Simulation summary

Task: estimate the r2SCAN on HSE06 geometries result for the complex formed by a missing O atom and Ga on the Al site in alpha-aluminium oxide (charge -1, spin 1/2, about C1 symmetry, nucleus: Al with 5 O at 1.79 to 2.09 Å, 2.51 Å from the atom with the most spin).
Answer: spin-up minus spin-down electron count in the atom's Voronoi cell 0.134 electrons

Q: What does RPBE on r2SCAN+rVV10 geometries give for a shorted capacitor of wurtzite AlN (0001) between Ti-ended TiN(111) electrodes (8 cation planes thick, rock-salt TiN strained to fit the film, abrupt single-domain model, with 1 N added for each outermost cation at its top interface, polarized away from the top interface) (remark: not checked against measurements; an electrode reconstructed)?
A: The out-of-plane electric field in the film (negative when opposite to the polarization) is -6.4 MV/cm.

Task: estimate the r2SCAN+rVV10 result for polar Pca2₁ HfO$_{2}$ with cation-site fractions of 6.25% Ba and 6.25% W (no applied stress, one SQS realization with cell contents Hf$_{28}$Ba$_{2}$W$_{2}$O$_{64}$).
Answer: V/N$_{cation}$ 34.09 Å^3 and average anion off-centering along the polar direction, relative to the fluorite sites 0.274 angstrom

Task: estimate the r2SCAN+rVV10 result for polar orthorhombic (Pca21) HfO2 with N on 3.12% of the anion sites and F on 3.12% of the anion sites (stress-free, Hf32O60N2F2 cell, uniform polarization reversal through the tetragonal structure) (remark: this method missed its lab check; the tetragonal structure is distorted; real films switch at far lower fields).
Answer: intrinsic coercive field from the maximum slope of the switching path, forward 20.9 MV/cm and ideal coercive field from the steepest point of the switching energy profile, backward 21.1 MV/cm

Task: estimate the r2SCAN meta-GGA result for the complex formed by a missing O atom and Sc on the Hf site in monoclinic hafnium dioxide in P2$_{1}$/c, no. 14 (3-fold Hf-coordinated O site, mean distance 2.08 Å, total magnetic moment 0 μB for q = +1 and 1 μB for q = 0, metastable configuration for q = 0) (remark: the host also self-traps holes; such barriers missed their lab check, and real ones can be far lower).
Answer: classical hole capture barrier at charge 0 from the configuration coordinate diagram 1.03 eV and activation barrier for capture of a hole at charge 0, Marcus model 0.92 eV

Q: What does DFT (PBEsol) give for a single Co atom adsorbed at the B step edge (triangular microfacet) of Ru(0001)?
A: The ΔE(terrace → step foot) is -0.583 eV.

Q: What does r2SCAN meta-GGA give for an O atom (bonded to 3 Ga; 2.97 Å from the defect) at an O vacancy (charge +2; the missing O was bonded to 3 Ga; nearest metals Ga at 2.0 Å, Ga at 2.2 Å, Ga at 2.6 Å, Ga at 3.1 Å and Ga at 3.4 Å) in non-crystalline Ga$_{2}$O$_{3}$ (remark: not checked against measurements; a learned potential made the glass; without the cell's charged background, about 0.2 eV higher per unit of positive charge; with the core hole its sign may differ)?
A: The initial-state O 1s core-level shift (CLS) from the mean O binding energy in the defect-free film is 0.11 eV and the initial-state O 1s core-level binding energy shift relative to the same atom in the defect-free structure is 0.04 eV.

Q: What does r2SCAN+rVV10 on r2SCAN geometries give for interstitial Cr in a-SiN:H with 20 at.% H (defect charge 0, ensemble average over cells) (remark: not checked against measurements; the glass is a bond-switching model; a lower path may be missing; the guest binds to a flaw of the glass in some cells)?
A: The migration barrier over 10 Å from the lowest-energy site is 2.66 eV.

Task: estimate the rev-vdW-DF2 result for Al(CH$_{3}$)$_{2}$Cl/NiAl(110) (Al/Ni termination, acac precoverage 2.4 × 10¹⁴ cm⁻²) (1.64 nm² cell, acac: acetylacetonate) (remark: this method missed its lab check on clean surfaces).
Answer: ΔE$_{ads}$ (negative for stable adsorption) -1.09 eV

Q: What does r2SCAN+rVV10 give for a single Co adatom on Ta(110) with 0.25 ML Cu substituted into the top layer (remark: the adatom is metastable, as it's lower once it enters or rearranges the surface; functionals disagree on its spin; the added element's arrangement is assumed)?
A: The nearest-neighbour distance to Cu at the preferred adsorption site is 2.37 angstrom, the h$_{ad}$ at the global-minimum site (zero at the clean surface's outermost atom) is 1.36 angstrom, the net atomic charge from Bader analysis at the most stable site is -0.48 e and the size of the adatom's Hirshfeld spin moment at its lowest-energy binding site is 1.70 μ_B.

Task: estimate the ωB97M-V//ωB97X-D3(BJ) result for gaseous Ru(CH3CH2O)F4.
Answer: quartet-to-doublet spin-state energy difference, E$_{doublet}$ − E$_{quartet}$ 32.6 kJ/mol

Q: What does CCSD(T)//ωB97X-D3(BJ) give for the gas-phase ion-pair formation e⁻ + BMe2(Me-amd) → BMe(Me-amd)⁺ + CH3⁻ + e⁻ (Me-amd: N,N'-dimethylacetamidinato) (remark: not checked against measurements)?
A: The thermochemical onset at 0 K is 8.52 eV.

Task: estimate the r2SCAN meta-GGA result for an O atom (bonded to 2 Ga; to 2 Ga and 1 Zn without the defect; 1.68 Å from the defect) at interstitial H (charge -1; as a hydroxyl; nearest metals Zn at 2.2 Å, Ga at 2.6 Å, Ga at 2.7 Å, Ga at 2.8 Å and Ga at 2.9 Å) in amorphous Ga-Zn mixed oxide with a molar Ga-to-Zn ratio of 5:1 (remark: such values missed their lab check; a learned potential made the glass; metals trap two of the electrons; includes a lasting rearrangement of the glass).
Answer: ¹⁷O NMR quadrupolar coupling parameter C_Q -4.42 MHz and quadrupolar asymmetry parameter η$_{Q}$ 0.73

Q: What does DD-r2SCAN give for Te on Si's site next to interstitial O in diamond cubic Si in Fd-3m (net spin 1 μB at charge +1 and 0 μB at charge 0) (remark: depends on the cell's size; such values missed their lab check)?
A: The vertical emission energy for radiative capture of an electron by the defect in charge state +1 is 0.13 eV, the vertical electron photoionization energy of the defect in charge state 0 is 0.16 eV, the vertical emission energy for radiative capture of a hole by the defect in charge state 0 is 0.99 eV and the E$_{opt}$ (vertical), hole photoionization to the valence band from charge +1 is 1.02 eV.

Task: estimate the PBE0-D3(BJ)/SMD//B3LYP-D4 with no outer waters result for the aqueous complexation reaction [Rh(H$_{2}$O)$_{6}$]³⁺ + C$_{2}$H$_{3}$O$_{2}$⁻ = [Rh(C$_{2}$H$_{3}$O$_{2}$)(H$_{2}$O)$_{5}$]²⁺ + H$_{2}$O (ligand, in any protonation state: acetate) (remark: the same calculation in ωB97M-V/SMD missed its lab check; the method's mean absolute error on like measurements is 10.0 log units).
Answer: log K for binding at 25 °C 18.7

Task: estimate the r2SCAN meta-GGA result for an O atom (bonded to 2 In and 1 Zn; 3.14 Å from the defect) at an O vacancy with one H 4.1 Å away (charge +1; as H on metal; the missing O was bonded to 2 Ga and 1 Zn; the metals nearest to the vacant site are Zn at 2.0 Å, Ga at 2.5 Å, Ga at 3.3 Å, In at 3.6 Å and In at 3.7 Å) in amorphous InGaZnO$_{4}$ with a low mass density of 4.75 g cm⁻³ (remark: such values missed their lab check; a learned potential made the glass; includes a lasting rearrangement of the glass).
Answer: ¹⁷O NMR quadrupolar coupling parameter C_Q 6.03 MHz and quadrupolar asymmetry parameter η$_{Q}$ 0.60

Task: estimate the LAK on r2SCAN geometries result for an O atom (bonded to 1 In and 3 Zn; 3.50 Å from the defect) at interstitial H (charge +1; as a hydroxyl; nearest metals Zn at 2.4 Å, Zn at 2.5 Å, Zn at 2.7 Å, In at 2.8 Å and Zn at 3.0 Å) in amorphous In-Zn mixed oxide with a molar In-to-Zn ratio of 1:3 (remark: such values missed their lab check; a learned potential made the glass).
Answer: ¹⁷O NMR quadrupolar coupling parameter C_Q -1.71 MHz

Task: estimate the r2SCAN meta-GGA result for an O atom (bonded to 1 Ga and 3 Zn; 3.29 Å from the defect) at an O vacancy (charge +2; the missing O was bonded to 1 Ga and 2 Zn; nearest metals Zn at 2.0 Å, Zn at 2.7 Å, Ga at 2.7 Å, Zn at 2.8 Å and Zn at 3.0 Å) in amorphous Ga-Zn mixed oxide with a molar Ga-to-Zn ratio of 1:5 (remark: such values missed their lab check; a learned potential made the glass; includes a lasting rearrangement of the glass; the sign means little, as η is near 1).
Answer: ¹⁷O NMR quadrupolar coupling parameter C_Q 2.19 MHz and quadrupolar asymmetry parameter η$_{Q}$ 0.99

Task: estimate the r2SCAN+rVV10 result for a gain peak (mostly the Si-O stretch of O bonded to Al and Si) in the infrared difference spectrum (after less before, reacting groups only, field normal to the surface, 20 cm-1 line width) of the step Al-O-H* + Hf(NMe2)4 → Al-O-Hf(NMe2)3* + HNMe2 (earlier: AlMe3 monomer binds at O-H and loses Me as CH4, then H2O replaces the grafted group's Me with OH, releasing CH4 (twice)) on hydroxylated α-cristobalite SiO$_{2}$(101) (single silanols, 4.9 OH/nm²) (1.6 nm² per periodic cell) (remark: such values missed their lab check in r2SCAN+rVV10; the product may have lower forms).
Answer: band position (harmonic approximation) 1106 cm-1

Q: What does r2SCAN meta-GGA give for interstitial N at the perfect basal screw dislocation in GaN in P63mc (Burgers vector 1/3⟨11-20⟩, line along ⟨11-20⟩, core structure: shuffle set, in the middle of a six-membered ring, one defect per 12.7 Å of line) (remark: this method missed its lab check in Si)?
A: The binding energy to the dislocation (positive = attractive) at a Fermi level 0.16 eV above the VBM is 2.31 eV and the binding energy to the dislocation (positive = attractive) at a Fermi level 2.15 eV above the VBM is 3.71 eV.

Q: What does TASK on r2SCAN+rVV10 geometries give for a short-circuited Pt(111)/wurtzite Al$_{0.67}$Sc$_{0.33}$N(0001)/Pt(111) capacitor (8 cation monolayers, zigzag cation ordering, fcc Pt electrodes strained to the film's in-plane lattice, abrupt single-domain, every outermost cation at the top interface swapped for Sc, P pointing from the top interface toward the bottom one) (remark: the same calculation in HSE06 missed its lab check)?
A: The n-type SBH (polarization away from the interface) is 2.77 eV, the E$_{C}$ − E$_{F}$ at the interface that the polarisation points towards is 2.63 eV, the φ$_{Bp}$ at the interface where P points from the electrode into the film is 1.04 eV and the p-type Schottky barrier with polarisation pointing towards the interface is 1.18 eV.

Task: estimate the DD-PBE0 result for oxygen vacancy in amorphous indium–silicon oxide (In:Si atomic ratio 5:1) (site mean) (remark: a learned potential made the glass; leaves out levels buried in the valence band, so may be too shallow; some of its traps are shallow in r2SCAN, and may ionise in a larger cell).
Answer: filled Kohn-Sham defect level relative to the conduction band minimum, charge 0 -2.05 eV

Q: What does transition-state theory on r2SCAN+rVV10 give for the etch step CF4(g) → CF3 (on 1 O and 1 Zr) + F (on 2 Zr) (CF4 breaking its C-F bond) on bare monoclinic ZrO2(001) (1.07 nm² cell) (remark: not checked against measurements; the surface is metastable, as it has a lower form)?
A: The log10 of the forward rate per vacant site (s⁻¹) from the gas at a reactant partial pressure of 1 Torr and 25 °C is -18.1, the log10 of the forward rate per vacant site (s⁻¹) from the gas at a reactant partial pressure of 1 Torr and 250 °C is -9.5, the log10 of the forward rate per vacant site (s⁻¹) from the gas at a reactant partial pressure of 1 Torr and 600 °C is -4.7, the log10 of the elementary-step rate constant in s⁻¹ from the adsorbed state at T = 25 °C is -13.2, the log10 of the elementary-step rate constant in s⁻¹ from the adsorbed state at T = 250 °C is -2.3 and the log10 of the elementary-step rate constant in s⁻¹ from the adsorbed state at T = 600 °C is 3.5.

Task: estimate the optB88-vdW//rev-vdW-DF2 result for HCOO(a) → HCO(a) + O(a) on the Ir(100) facet (remark: not checked against measurements).
Answer: energy of reaction with all species adsorbed separately 0.15 eV

Task: estimate the LAK on r2SCAN geometries result for GaP (space group F-43m) doped with Mg to 1.5×10²¹ cm⁻³ (6.25% substitution of Ga) (periodically repeated neutral dopants, lattice constants fixed at the undoped r2SCAN values, no SOC) (remark: not checked against measurements).
Answer: E$_{V}$ − E$_{F}$ 0.281 eV and Fermi level position below the conduction band minimum 2.535 eV

Q: What does r2SCAN on HSE06 geometries give for F on O's site next to Si on Hf's site in HfSiO4 in I41/amd (charge +2, spin 1/2, about C1 symmetry, nucleus: Hf with 8 O at 2.05 to 2.56 Å, 2.15 Å from the atom with the most spin)?
A: The spin-up minus spin-down electron count in the atom's Voronoi cell is -0.011 electrons.

Task: estimate the HSE06 hybrid DFT result for O interstitial in an amorphous Ga-Zn mixed oxide (Ga:Zn = 1:2 by moles of metal) (remark: a learned potential made the glass; not checked against measurements; it may sooner change its charge at some sites; a lower hop is often missed).
Answer: standard deviation over sites of the lowest single-hop barrier (charge -2, the spare oxide ion moves on) 0.35 eV

Task: estimate the HISS result for the complex formed by the H interstitial and C on the Si site in zinc blende SiGe in F-43m, no. 216 (chemically ordered alloy, total spin moment of 1 μ_B in the 0 charge state and 0 μ_B in the -1 charge state, with the -1 state in a metastable geometry) (remark: the same atoms are lower as another defect; from an extrapolated curve; such barriers missed their lab check, and real ones can be far lower).
Answer: classical hole capture barrier at charge -1 from the configuration coordinate diagram 0.78 eV

Q: What does RPBE//r2SCAN+rVV10 give for the etch reaction SnF4(s) + CO(g) → SnF4(CO)(g) of bulk SnF4 in I4/mmm (remark: only r2SCAN+rVV10 has a lab check's verdict)?
A: The overall reaction energy, normalised to the number of atoms removed is 0.21 eV.

Q: What does r2SCAN meta-GGA give for Ti in place of an interfacial Sc atom in the Al$_{3}$Sc(111)/Ru(0001) coincidence cell (Γ = 1/0.87 atoms/nm², 3:13 interface supercell, twisted by 16.1°, Ru lattice strained 2.7% and 2.7%) (remark: not checked against measurements; an idealized interface, with no sites tried inside the Ru; the conductor would break within itself first)?
A: The free surface segregation energy, bulk Al$_{3}$Sc substitutional site → Al$_{3}$Sc fracture surface (negative when surface-bound) is -0.24 eV.

Task: estimate the optB88-vdW//rev-vdW-DF2 result for the reaction Rh(CH2CHCHCH2)(Cp)* → Rh(CH2CHCHCH2)* + (Cp)* on Rh(111) precovered with 5.7 NH per nm² (slab cell with a surface area of 1.57 nm²) (remark: the same calculation in rev-vdW-DF2 missed its lab check on clean surfaces' barriers).
Answer: transition-state energy referenced to the vapour-phase reactant -0.98 eV and ΔE$_{TS}$ relative to the clean surface (gas-phase reference for both) 1.84 eV

Q: What does RPBE + defect scattering theory give for one added atom of sulfur in titanium disilicide in Fddd, no. 70 (on the Si sublattice, displacing the host Si, axes ordered a < b < c) (remark: not checked against measurements; less reliable, as a host atom has left its site)?
A: The isotropic average of the dilute-limit defect resistivity per at.% is 15.3 μΩ cm per at.%.